First-principles data

Calculations on Mg on Hf's site next to a vacancy of O in HfO2 [Pca21] (charge +1, spin 1/2, on the O site with 3 Hf at a mean 2.10 Å, about C1 symmetry, nucleus: Hf with 7 O at 2.09 to 2.21 Å, 2.14 Å from the atom with the most spin) with r²SCAN on HSE06 geometries (remark: this charge is never the stable one; the electron may be partly the host's own) yield a spin density integrated over the atom's Voronoi cell of -0.013 electrons.

Calculations on Be on Si's site next to Mg on Si's site in 4H-SiC [P63mc] (4H polytype, charge -1, spin 1/2, on the hexagonal site of Si and the hexagonal site of Si, about C1 symmetry, nucleus: C with 3 Si at 1.86 to 1.91 Å, 5.5 Å from the atom with the most spin) with r²SCAN on HSE06 geometries (remark: may be spin-contaminated) yield a spin density integrated over the atom's Voronoi cell of -0.163 electrons.